{"compound": "ClF3 adsorbed on dehydrated a-SiO2 with strained, exposed Si sites and a free OH density of 1.4 nm⁻²", "system": "undissociated, 0.69 molecules/nm²", "method": "r²SCAN+rVV10", "remark": "one small patch, and a learned potential made the glass; the surface is metastable, as it has a lower form; at best metastable, as a reacted form is lower in r2SCAN+rVV10", "sum of the net atomic Bader charges over the adsorbate [e]": -0.05, "vacuum-level change caused by the adsorbate [eV]": 0.13}
{"compound": "β-Ga2O3", "system": "P incorporated on the O sublattice (P_O), energetically preferred configuration in each charge state", "method": "DD-r²SCAN", "remark": "not checked against measurements", "P_min (q = -1, EF at VBM), lowest principal value of the elastic dipole tensor Pij (P > 0 for expansion) [eV]": 13.7, "elastic dipole tensor, middle principal component, q = -1, EF at VBM, positive if the defect expands the lattice [eV]": 17.0, "maximum principal elastic dipole, charge -1, EF − E_VBM = 0 (positive for expansion) [eV]": 27.4}
{"compound": "slab model of the orthorhombic Pbcn ZrO2 (011) surface (free-standing, 8 cation layers)", "system": "bare slab, Miller indices for a 5.0 × 5.6 × 5.2 Å cell", "method": "r²SCAN on r²SCAN+rVV10 geometries", "remark": "not checked against measurements; the Pbcn crystal isn't quite a minimum; the film left that phase as it relaxed, and what it became depends on the search", "surface excess energy per unit area relative to the parent crystal, averaged over both sides [J/m²]": 1.614, "ΔE_tot w.r.t. the bulk P21/c phase [meV per cation]": 609.9, "unsigned vacuum potential jump ΔV_vac between opposite faces [eV]": 0.01}
{"compound": "Al2O3", "space_group": "R-3c", "system": "corundum-type structure, in compression along [2-1-10], other stresses relaxed", "method": "r2SCAN meta-GGA", "strain perpendicular to both the compression axis and [01-10] at 0.8% axial shortening [%]": 0.1, "strain perpendicular to both the compression axis and [01-10] at 2% axial shortening [%]": 0.4, "strain perpendicular to both the compression axis and [01-10] at 4% axial shortening [%]": 0.7, "strain perpendicular to both the compression axis and [01-10] at 6% axial shortening [%]": 1.2, "strain perpendicular to both the compression axis and [01-10] at 8% axial shortening [%]": 1.6, "strain perpendicular to both the compression axis and [01-10] at 10% axial shortening [%]": 2.2}
{"compound": "CH3OH(a) → CH2OH(a) + H(a) on the Mo(110) facet", "method": "rev-vdW-DF2", "remark": "not checked against measurements", "ΔE of reaction with adsorbates at infinite separation [eV]": -0.56}
{"compound": "gas-phase dissociation TaCl4(acac) → TaCl3(acac) + Cl", "system": "acac: acetylacetonato", "method": "ωB97M-V//ωB97X-D3(BJ)", "remark": "not checked against measurements", "ΔE_diss(0 K) [eV]": 3.86}
{"compound": "gas-phase reaction Ru(EtCp)(dmpd) + Si(NH2)4 → Ru(NHSi(NH2)3)(EtCp) + Hdmpd", "system": "second reactant: a molecular model of an amino group; surface modeled: silicon nitride; Hdmpd: 2,4-dimethyl-1,3-pentadiene, dmpd: 2,4-dimethylpentadienyl", "method": "PW6B95-D3(BJ)//ωB97X-D3(BJ)", "remark": "not checked against measurements; the saddle lies below the separated products", "singlet TS enthalpy relative to isolated reactants (T = 298 K) [kJ mol⁻¹]": 99.7}
{"compound": "ordered Ge0.25Si0.75", "space_group": "P-4m2", "system": "N incorporated on the Ge sublattice (N_Ge), alloy with an ordered atomic arrangement", "method": "G₀W₀@r²SCAN + r²SCAN relaxation energies", "remark": "a charge may not be stable; not converged with the cell's size; not checked against measurements", "(0/-) charge transition level above the VBM [eV]": 0.86}
{"compound": "bare a-HfO2", "system": "etch step PF3(g) → F (on 1 Hf) + PF2 (on 1 O) (PF3 breaking its P-F bond), 1.19 nm^2 surface supercell", "method": "ωB97M-V//r²SCAN+rVV10", "remark": "not checked against measurements; a lower path may exist; one patch of a glass that a learned potential made", "ΔE‡ relative to the adsorbed state [eV]": 0.14, "transition state energy with respect to the separated reactants [eV]": -0.73, "activation barrier in the reverse direction [eV]": 1.45}
{"compound": "H/Si(100)-(2×1) at 1 ML coverage (one H on each dimerized Si)", "system": "band of the C-H stretch of CH bonded to two C and Hf (5 modes per cell) at the reacting site after the step Si-H* + HfCp(NMe2)3 → Si-Hf(C5H5)(NMe2)2* + HNMe2, supercell cross-section 1.2 nm²", "method": "r²SCAN+rVV10", "remark": "not checked against measurements; this method's intensities are noisy on Si and Ge, and weak ones by twofold or more; the product may have lower forms", "integrated IR absorption intensity per cell, polarised along the surface normal [km/mol]": 1.6}
{"compound": "amorphous In-Ga-Zn oxide (In:Ga:Zn = 1:3:6)", "system": "O atom (bonded to 1 Ga and 2 Zn; 3.85 Å from the defect) at an O vacancy holding one H (charge -1; as H on metal; the missing O was bonded to 1 Ga and 3 Zn; nearest metals Zn at 1.4 Å, Zn at 1.4 Å, Zn at 1.6 Å, Zn at 3.4 Å and Zn at 3.4 Å)", "method": "LAK on r²SCAN geometries", "remark": "such values missed their lab check; a learned potential made the glass; metals trap two of the electrons, and in HSE06 such forms are almost never as stable as charge +1", "¹⁷O NMR quadrupolar coupling parameter C_Q [MHz]": 5.20}
{"compound": "PdAl", "space_group": "P213", "system": "(201) surface, outer planes as cut: Al/Pd/Pd/Pd at depths of 0.0/0.2/0.4/0.8 Å", "method": "r²SCAN+rVV10//rev-vdW-DF2", "remark": "not checked against measurements", "work function φ [eV]": 4.49}
{"compound": "P substituting for one Nb atom at a depth of 0.7 Å in Si-terminated NbSi2(10-12)", "system": "P moves off-site on relaxation", "method": "rev-vdW-DF2", "remark": "this method missed its lab check on pure metals", "substitutional impurity formation energy (μ_P set by gaseous PH3 minus 3/2 H2, μ_Nb by bulk solid Nb) [eV]": 1.47}
{"compound": "amorphous AlOF", "system": "reaction Al* + 3 F* + 3 SiH4(g) → Al vacancy + AlH3(g) + 3 SiH3F(g) at a top Al atom (originally bonded to 4 F and 2 O), in a rebuilt form of the surface, 1.39 nm² cell", "method": "HSE06-D3(BJ)//r²SCAN+rVV10", "remark": "r2SCAN+rVV10 missed its lab check on which materials etch; one site of one small amorphous model", "overall reaction energy, normalised to the number of atoms removed [eV]": 7.09}
{"compound": "Mg-substituted wurtzite BeO (50% cation-site substitution)", "system": "zero pressure, one Be24Mg24O48 SQS", "method": "HSE06 hybrid DFT", "remark": "not checked against measurements", "unit-cell parameter a [angstrom]": 3.043, "unit-cell dimension along the c axis [angstrom]": 4.541}
{"compound": "molybdenum silicide (MoSi2)", "space_group": "I4/mmm", "system": "vacancy-assisted Cu migration, Si sublattice, paired with V_Si, rich limits at the elemental references or the onset of spontaneous vacancy formation, other compounds not considered", "method": "RPBE on r²SCAN geometries", "remark": "the same calculation in r2SCAN missed its lab check; may not be converged with the cell's size; a lower, disordered structure isn't counted; diffusion in real samples may be far faster", "activation energy of diffusion with equilibrium vacancies, Mo-rich [eV]": 2.36, "activation energy of diffusion with equilibrium vacancies, Si-rich [eV]": 3.05}
{"compound": "ZnInGaO4", "space_group": "R3m", "system": "Sn on In's site, ordered model, charge +1, no free-carrier scattering, 1e20 defects/cm³", "method": "r²SCAN + T-matrix and Boltzmann transport", "remark": "this method missed its lab check on dopants that give free carriers; the defect's scattering is probably a little low; the real, disordered material conducts heat much less well", "mean phonon-defect scattering rate at 0.5 THz (force-constant perturbation only) [ns⁻¹]": 0.0028, "mean phonon-defect scattering rate at 1 THz (force-constant perturbation only) [ns⁻¹]": 0.038, "mean phonon-defect scattering rate at 1.5 THz (force-constant perturbation only) [ns⁻¹]": 0.16, "mean phonon-defect scattering rate at 2 THz (force-constant perturbation only) [ns⁻¹]": 0.46, "mean phonon-defect scattering rate at 3 THz (force-constant perturbation only) [ns⁻¹]": 28, "mean phonon-defect scattering rate at 4 THz (force-constant perturbation only) [ns⁻¹]": 9.7}
{"compound": "the gas-phase reaction NbBr2 → NbBr + Br", "method": "a collision-limit estimate on CCSD(T)//PBE0-D3(BJ)", "remark": "not checked against measurements", "log10 of the upper limit to the high-pressure-limit rate constant (s⁻¹) at 200 °C": -32.2, "log10 of the upper limit to the high-pressure-limit rate constant (s⁻¹) at 300 °C": -23.8, "log10 of the upper limit to the high-pressure-limit rate constant (s⁻¹) at 400 °C": -17.9}
{"compound": "reaction Ti(cyclo[CCHCHCHCH])(N(CH3)2)3* → Ti(N(CH3)2)3* + cyclo[CCHCHCHCH]* on Al-terminated Al3Ti(110)", "method": "rev-vdW-DF2", "remark": "this method puts whole depositions too far uphill", "ΔE of reaction with adsorbates at infinite separation [eV]": -0.43}
{"compound": "otherwise bare GaAs(110)", "system": "reaction H2(g) + CH3* → H* + CH4(g) (exchange with a surface group; the molecule's H atom bonds to the surface group's C atom, and the rest of the molecule stays on the surface) at a surface Ga atom, As-H at a neighbouring site, 1.35 nm² periodic surface cell", "method": "transition-state theory on HSE06-D3(BJ)//r²SCAN+rVV10", "remark": "not checked against measurements", "decadic logarithm of the rate per available site in 1/s, from the gas phase over the barrier, at 1 Torr and 400 °C": -6.5, "decadic logarithm of the rate per available site in 1/s, from the gas phase over the barrier, at 1 Torr and 550 °C": -4.7, "decadic logarithm of the rate per available site in 1/s, from the gas phase over the barrier, at 1 Torr and 700 °C": -3.5}
{"compound": "ordered PtCd0.5Zn0.5", "space_group": "P4/mmm", "system": "r²SCAN geometry", "method": "LAK + Boltzmann transport with a constant mean free path", "remark": "the same calculation in r2SCAN missed its lab check", "ordinary Hall coefficient for B ∥ a and ωcτ ≪ 1 at 295 K (RH < 0 for electrons) [×10⁻¹⁰ m³/C]": 0.182, "ordinary weak-field Hall coefficient at 295 K with the field along the c axis (negative for electron-like carriers) [×10⁻¹⁰ m³/C]": 3.93, "ordinary Hall coefficient R0 in the weak-field limit at 295 K, averaged over directions (negative for electron-like carriers) [×10⁻¹⁰ m³/C]": 1.43}
{"compound": "the reaction NC(O)O* → CO2* + N* on Cu(111)", "method": "harmonic transition-state theory on r²SCAN+rVV10//rev-vdW-DF2", "remark": "the same calculation in rev-vdW-DF2 missed its lab check on barriers", "base-10 logarithm of the forward reaction rate constant in s⁻¹ at 200 °C": 7.6, "base-10 logarithm of the forward reaction rate constant in s⁻¹ at 300 °C": 8.6, "base-10 logarithm of the forward reaction rate constant in s⁻¹ at 400 °C": 9.4, "base-10 logarithm of the per-site reverse rate constant in s⁻¹ at 300 °C and unit coverages": 9.7}
{"compound": "amorphous indium gallium zinc oxide with an atomic ratio of In:Ga:Zn = 4:2:3", "system": "O atom (bonded to 2 In, 1 Ga and 1 Zn; 3.50 Å from the defect) at an O vacancy (charge +2; the missing O was bonded to 2 In, 1 Ga and 1 Zn; nearest metals Zn at 1.8 Å, Ga at 2.5 Å, In at 2.6 Å, In at 2.7 Å and Zn at 3.5 Å)", "method": "r2SCAN meta-GGA", "remark": "such values missed their lab check; a learned potential made the glass; the structure isn't a minimum in HSE06", "¹⁷O NMR quadrupolar coupling parameter C_Q [MHz]": 3.00, "quadrupolar asymmetry parameter ηQ": 0.23}
{"compound": "OH/H-terminated Ge(100)-(2×1) (one of each per dimer, all OH on the same side of the dimer row)", "system": "band of the O-H stretch of hydrogen-bonded OH bonded to Ge (one mode per cell) at the reacting site after the step O-H* + Hf(NEtMe)4 → O-Hf(NEtMe)3* + HNEtMe, supercell cross-section 1.3 nm²", "method": "DFT (PBEsol)", "remark": "not checked against measurements; the product may have lower forms; rough, from few k-points", "IR band intensity per simulation cell (sum over both field directions parallel to the surface) [km/mol]": 960}
{"compound": "intermetallic Mo3Al", "space_group": "Pm-3n", "system": "Mo_Al-V_Al pair", "method": "r2SCAN meta-GGA", "remark": "not checked against measurements", "migration volume ΔVm [Å3]": 5.0, "Vineyard attempt frequency [THz]": 900, "magnitude of the unstable-mode frequency at the saddle point [THz]": 3.3}
{"compound": "NCO⁺ + SeH + 2e⁻ fragmentation channel of gas-phase SeH(NCO) under electron impact", "method": "B2GP-PLYP-D3(BJ)//ωB97X-D3(BJ)", "remark": "not checked against measurements", "0 K thermochemical threshold energy [eV]": 14.25}
{"compound": "2H-MoTe2 (P63/mmc) with Ta on 12.5% of the Mo sites (1.6×10²¹ cm⁻³)", "system": "bulk layered crystal, periodic array of neutral dopants, at the undoped r2SCAN+rVV10 lattice", "method": "r²SCAN on r²SCAN+rVV10 geometries", "remark": "the same calculation in HSE06 missed its lab check", "change in conductivity effective mass on including SOC (pristine host, rigid-band model, same hole density) [%]": 11}
{"compound": "gas-phase dissociative ionization e⁻ + Si(iPr)Cl3 → SiCl3⁺ + iPr + 2 e⁻", "method": "CCSD(T)//ωB97X-D3(BJ)", "remark": "not checked against measurements", "0 K thermochemical threshold energy [eV]": 11.63}
{"compound": "Mg + Te system (two neutral atoms in free space)", "system": "CM-frame energies, classical scattering off the repulsive wall of the lowest electronic state found", "method": "scalar-relativistic Hartree-Fock", "remark": "not checked against measurements", "momentum-transfer cross section at 100 eV [Å²]": 3.88, "momentum-transfer cross section at 300 eV [Å²]": 2.31, "momentum-transfer cross section at 1000 eV [Å²]": 1.16}
{"compound": "vanadium nitride (VN)", "space_group": "P-6m2", "system": "Ru impurity, chemical potentials bounded by the elemental phases or spontaneous vacancy formation, competing compounds not considered", "method": "RPBE on r²SCAN geometries", "remark": "the same calculation in r2SCAN missed its lab check", "equilibrium activation energy Q for diffusion via V vacancies in the V-rich limit, measured from its lowest-energy site [eV]": 6.29, "equilibrium Ea for V-vacancy-assisted diffusion from the ground-state site, N-rich [eV]": 4.34}
{"compound": "interstitial H in amorphous In-Ga-Zn oxide (In:Ga:Zn = 4:1:1)", "system": "174-atom sample no. 7, Fermi level at the conduction band minimum, against ½H2", "method": "HISS", "remark": "a learned potential made the glass; not checked against measurements; includes a lasting rearrangement of the glass", "formation energy at the energetically preferred site for a hydroxyl beside a pair of trapped electrons, net charge -1 [eV]": 0.32}
{"compound": "gaseous Ir(NH2)3", "system": "name: triamidoiridium", "method": "binary-encounter-Bethe (BEB) theory on Hartree-Fock orbitals with an ωB97M-V threshold", "remark": "not checked against measurements; Hartree-Fock's electronic state may differ from DFT's", "total electron ionization (EI) cross-section maximum [Å²]": 14.3, "electron energy at the ionization cross section maximum [eV]": 76}